crystal	space group	system	theory	remark	net moment [μB/atom]
Pd2NiF8	C2/m	(100) surface, 13.4 Å film	HISS	not the ground state; doubtful	0.24
MoCo2(10-10) surface	P63/mmc, no. 194	d_slab = 4.0 Å	DFT (PBEsol)	-	0.37
Co4CdSi3	R3, no. 146	-	DFT (r2SCAN)	-	0.28
Rb2LiCrBr6	P-3m1	(10-10) surface, 6.3 Å film	HISS	-	0.30
La3Co3Bi	P63/m	(0001) surface, 6.3 Å film	DFT (r2SCAN)	-	0.05
Co2TeO3Cl2	P21/m, no. 11	isolated sheet, 1 monolayer	rVV10	-	0.75
Sc4Mn4SiGe3	Pm	-	hybrid DFT (HSE06)	not the ground state	1.30
Co3Cu(11-20) surface	R-3m, no. 166	d_slab = 3.7 Å	DFT (r2SCAN)	-	1.47
Ba2CoN2	I4/mmm	-	PBEsol+SOC	-	0.20
VSn3S3Se5	Pm, no. 6	isolated sheet, 1 monolayer	DFT (LDA)	-	0.00
Fe5Co4(110) surface	I4/mmm, no. 139	d_slab = 17.8 Å	DFT (PBEsol)	-	2.23
NpP	Pm-3m, no. 221	-	DFT (r2SCAN)	-	1.97
Pd2NiAu(110) surface	P4/mmm, no. 123	d_slab = 7.9 Å	r2SCAN+rVV10	-	0.41
RuCo2Ag	P3m1, no. 156	-	r2SCAN+rVV10	-	0.86
Ti2Cu3Al(010) surface	Cmmm, no. 65	d_slab = 12.7 Å	DFT (r2SCAN)	-	0.26
SrNi2F6	P-31m, no. 162	-	hybrid DFT (HSE06)	-	0.44
Cr4Al	I4/m	(110) surface, 4.5 Å film	rMGGAC	doubtful	0.18
Ti4CoAg(110) surface	P4/mmm, no. 123	d_slab = 8.3 Å	DFT (r2SCAN)	-	0.38
Mg2NiO3(11-20) surface	P-3m1, no. 164	d_slab = 6.0 Å	r2SCAN+rVV10	-	0.33
full-Heusler TiMn2Ge	Fm-3m	-	DFT (r2SCAN)	doubtful	1.01
TiRuFeAl	F-43m	(110) surface, 8.4 Å film	DFT (r2SCAN)	doubtful	0.42
MnPtCuAl(110) surface	F-43m, no. 216	d_slab = 8.5 Å	DFT (r2SCAN)	-	1.08
Sc4Co2Au	-	(0001)-cut slab, approximately 14 Å thick, indexed in the ordered unit cell, with Ti on the outermost Sc sites	MS1	doubtful: the run may have ended in a false, metastable or unconverged electronic or spin state	0.05
BaV2F6	P-31m	(11-20) surface, 11.0 Å film	hybrid DFT (HSE06)	not the ground state	0.67